Q: What does MS2 give for a (110)-oriented film of copper(I) chloride (CuCl) (roughly 9 Å in thickness, outermost Cl sites occupied by I)?
A: The computed minimum direct band gap is 0.984 eV.